Simulation summary

## WNi2Os3 (P21/m)
PBE results
ΔHf: -0.05 eV per atom

## K2CuTaS4 (Fddd)
r2SCAN+rVV10 results
ΔHf: -1.24 eV per atom

## V4C2N (C2/c)
r2SCAN results
ΔHf: -0.81 eV per atom

## Zr6CoSb2 (P-62m)
PBE results
ΔHf: -0.58 eV per atom

## Fe4O5(OH)3 (P1)
r2SCAN+U results
ΔHf: -1.39 eV per atom

## Li5ON (R3m)
HSE06 results
ΔHf: -0.92 eV per atom

## Ta3Co3C (Fd-3m)
r2SCAN results
ΔHf: -0.30 eV per atom

## K2CoMn2S4 (C222)
r2SCAN+rVV10 results
ΔHf: -1.13 eV per atom

## La13Rh4Sb9Te4 (R3)
r2SCAN results
ΔHf: -1.46 eV per atom

## Tl4SiS4 (P-42_1c)
PBE results
ΔHf: -0.53 eV per atom

## Rb2MnVCl6 (Fm-3m)
r2SCAN+U results
ΔHf: -1.90 eV per atom

## RbFeTe2O8 (C2/m)
r2SCAN+U results
ΔHf: -1.29 eV per atom